DFT results

ordered Mg<sub>0.5</sub>Cd<sub>0.5</sub>Te (P-4m2) by r2SCAN+rVV10 -> lowest zone-center optical phonon frequency 43 cm-1, highest optical phonon frequency for q → 0 including the nonanalytic term 284 cm-1
Han purple (BaCuO<sub>6</sub>Si<sub>2</sub>) (I4/mmm) by DFT (r2SCAN) -> lowest zone-center optical phonon frequency -23 cm-1, highest Γ-point phonon frequency without LO–TO splitting 1099 cm-1
Ag<sub>8</sub>BiRh<sub>7</sub>S<sub>16</sub> (Cm) by r2SCANh -> lowest zone-center optical phonon frequency 22 cm-1, highest Γ-point phonon frequency without LO–TO splitting 407 cm-1
Al<sub>2</sub>Mn<sub>3</sub>O<sub>12</sub>Si<sub>3</sub> garnet by r2SCAN+U -> lowest zone-center optical phonon frequency 103 cm-1
CdGaSbTe (Pmn2<sub>1</sub>) by lattice dynamics at Γ (perturbation theory in HSE06+D3, with r2SCAN's k-mesh correction) -> lowest zone-center optical phonon frequency 31 cm-1, highest Γ-point phonon frequency without LO–TO splitting 237 cm-1
CaPd<sub>2</sub>Si<sub>2</sub> (I4/mmm) by DFT (r2SCAN) -> lowest zone-center optical phonon frequency 111 cm-1, highest Γ-point phonon frequency without LO–TO splitting 383 cm-1
scheelite-type GdO<sub>4</sub>V by DFT (r2SCAN) -> lowest zone-center optical phonon frequency 114 cm-1
Y4CoSe3 (Pm-3m) by DFT (r2SCAN) -> lowest zone-center optical phonon frequency -31 cm-1, highest Γ-point phonon frequency without LO–TO splitting 208 cm-1
AlAsO<sub>3</sub> (R-3) by r2SCAN+D4 -> lowest zone-center optical phonon frequency 192 cm-1, highest optical phonon frequency for q → 0 including the nonanalytic term 856 cm-1, total (electronic + ionic) dielectric constant normal to the layers 5.05
BaCoNd<sub>2</sub>O<sub>5</sub> (Immm) by DFT (r2SCAN) -> lowest zone-center optical phonon frequency -83 cm-1
monoclinic AsFeO<sub>4</sub> by r2SCAN+rVV10 -> lowest zone-center optical phonon frequency 82 cm-1
Cl<sub>7</sub>Cs<sub>3</sub>Mg<sub>2</sub> (I4/mmm) by r2SCAN+rVV10 -> lowest zone-center optical phonon frequency 36 cm-1, highest optical phonon frequency for q → 0 including the nonanalytic term 313 cm-1
ZnNiSi2O6 (C2/c) by r2SCAN+U -> lowest zone-center optical phonon frequency 112 cm-1
CaO<sub>4</sub>Y (Cm) by DFT (r2SCAN) -> lowest zone-center optical phonon frequency 129 cm-1
Ge<sub>3</sub>O<sub>9</sub>Sb<sub>2</sub> (P6<sub>3</sub>/m) by r2SCAN+rVV10 -> lowest zone-center optical phonon frequency 66 cm-1, highest optical phonon frequency for q → 0 including the nonanalytic term 928 cm-1, total (electronic + ionic) dielectric constant normal to the layers 6.87
CaNiSi2O6 (C2/c) by r2SCAN+U -> lowest zone-center optical phonon frequency 112 cm-1